DFT results

Q: What does optB88-vdW give for OSc6 (P-31m, No. 162)?
A: The volume is 20.5 Å³/atom.

Task: estimate the r2SCAN meta-GGA result for AlAsIn2P3Sb (Pm, No. 6).
Answer: volume 25.4 Å³/atom

Task: estimate the DFT (PBEsol) result for As2BiLa3 (P-3m1, No. 164).
Answer: volume 30.6 Å³/atom

Q: What does DFT (PBEsol) give for ZrSnO4 (I41md)?
A: The volume is 12.5 Å³/atom.

Task: estimate the r2SCAN meta-GGA result for BaBi2CaZn (Cmc21, No. 36).
Answer: volume 33.4 Å³/atom

Q: What does optPBE-vdW give for Al2IrPt (P4/mmm, No. 123)?
A: The volume is 14.4 Å³/atom.

Q: What does DFT-LDA give for SSe3Sn3Te2 (P3m1, No. 156)?
A: The volume is 25.4 Å³/atom.

Task: estimate the MS-PBEl result for RhZr2 (I4/mcm, No. 140).
Answer: volume 19.9 Å³/atom